MnAs2O6 [P-31m, trigonal], lattice parameters set to MnSb2O6 values by MS2 => largest single-site spin moment (m_max) 4.590 μB
chromium titanium tantalum nitride Cr2TiTaN4 [Cm, monoclinic] by DFT (PBEsol) (remark: doubtful: the cells may differ in a second way, such as a distortion that only some of them made, so their differences needn't come from the stated change) => largest single-site spin moment (m_max) 2.080 μB
MgMnW2O8 [P2], spins parallel by HSE06 hybrid DFT => largest single-site spin moment (m_max) 4.514 μB
rubidium chromium oxide Rb3CrO4 [I-42m, tetragonal], lattice parameters set to K3CrO4 values by HSE06 hybrid DFT => largest single-site spin moment (m_max) 0.942 μB